DFT results

According to r2SCAN, intermetallic Mg₃RhZn₈ [R3m] has a nearest-neighbour Zn–Zn distance of 2.47 angstrom, a NN Mg–Zn separation of 2.81 angstrom and a NN Rh–Zn separation of 2.88 angstrom.
According to r2SCAN, Hf6IrGa2 [P-62m] has an avg. Bader charge (Hf) of 0.99 e, an avg. Bader charge (Ir) of -2.71 e and an avg. Bader charge (Ga) of -1.61 e.
At the r²SCAN+rVV10 level, Am₃SbTe₂ [Immm] shows an E_f of -1.50 eV per atom.
At the r2SCAN level, intermetallic MgPd₆Al₈ [R-3] shows an ε_2^inter(3 eV) of 7.8 and an ε_2^inter(5 eV) of 6.8.